HSE06 hybrid DFT run on Ag2SnSTe2 (space group P3m1) (remark: without LO-TO splitting) finished: top zone-centre optical mode = 216 cm^-1
HISS run on Cu2O (space group Pn-3m), at 4 GPa finished: computed smallest direct gap = 2.893 eV [measured: Cu2O (cuprite, Pn-3m) at ambient pressure: band gap 2.17 eV]
GGA-PBEsol run on ZrTaMo2 (space group Fm-3m), on the lattice of ZrTaNb2 finished: dimensionless electron–phonon coupling λ_el-ph = 0.844, conduction-electron mean free path at room temperature = 3.861 nm
mBJ run on ZnS (zinc(II) sulfide) (space group P3m1) finished: computed smallest direct gap = 3.695 eV [measured: ZnS (β, F-43m): band gap 3.6 eV (0 K)]